Computed values

HoInCl6 (space group #148); r2SCAN+rVV10; calculated density 4.02 g/cm3; formation energy ΔE_cp relative to the most competing phases 35 meV per atom
Na2Au (space group #140); GGA-PBE; calculated density 5.21 g/cm3; formation energy ΔE_cp relative to the most competing phases -61 meV per atom; cohesive energy 2.02 eV/atom; total DOS at the Fermi energy 0.31 per eV per atom
ScTaN2 (space group #194); GGA-PBE; calculated density 9.72 g/cm3; formation energy ΔE_cp relative to the most competing phases -118 meV per atom; cohesive energy 7.34 eV/atom; total DOS at the Fermi energy 0.01 per eV per atom
Ca2PBr (space group #141); r²SCAN; calculated density 2.97 g/cm3; formation energy ΔE_cp relative to the most competing phases 25 meV per atom